Ti3TaCo2 in P4/mmm, No. 123 / DFT-r2SCAN / μ_0M_s 0.21 T / spin polarisation at the Fermi level 10 %
Co2Si(P2O7)2 in C2/c, No. 15 / r2SCAN+U / bulk/shear modulus ratio 1.54 / longitudinal sound velocity 6.48 km s⁻¹ / transverse sound velocity 3.82 km s⁻¹ / mean sound velocity vm 4.23 km s⁻¹ / Debye temperature θD 551 K / minimum lattice thermal conductivity κ_min 1.5 W m⁻¹ K⁻¹
La3Pd6Al2 in Im-3m, No. 229 / DFT-r2SCAN / DOS at the Fermi level 0.38 per eV per atom
SnO in Pmn21, No. 31 / r2SCAN+rVV10 shifted to the HSE06 gap / theoretical offset of the absorption onset above the band gap 0.69 eV / absorption threshold for vertical transitions at α = 10 μm⁻¹ 3.02 eV / direct contribution to the absorption coefficient at 589 nm 0.00 per μm / maximum theoretical PV efficiency for a 0.5-micrometer-thick absorber (direct absorption only) 5.3 %